{"formula": "monoclinic VMgCsO₄", "sg": "P2₁/m, #11", "xc": "r2SCAN", "mean Bader basin volume (Cs) [Å³]": 39.3, "mean Bader basin volume (Mg) [Å³]": 5.0, "mean Bader basin volume (V) [Å³]": 7.7, "mean Bader basin volume (O) [Å³]": 19.9}
{"formula": "trigonal NpCoCaO₆", "sg": "P3̄1c, #163", "xc": "r2SCAN+U", "mean Bader basin volume (Ca) [Å³]": 12.2, "mean Bader basin volume (Co) [Å³]": 7.2, "mean Bader basin volume (Np) [Å³]": 13.2, "mean Bader basin volume (O) [Å³]": 13.9}
{"formula": "hexagonal Al₃RhSc₃Si₂", "sg": "P6̄2m, #189", "xc": "r2SCAN", "mean Bader basin volume (Sc) [Å³]": 11.3, "mean Bader basin volume (Rh) [Å³]": 32.9, "mean Bader basin volume (Al) [Å³]": 9.1, "mean Bader basin volume (Si) [Å³]": 29.2}
{"formula": "monoclinic AlTeS₃", "sg": "P2₁/c, #14", "xc": "r2SCAN+rVV10", "mean Bader basin volume (Al) [Å³]": 5.1, "mean Bader basin volume (Te) [Å³]": 26.9, "mean Bader basin volume (S) [Å³]": 31.0}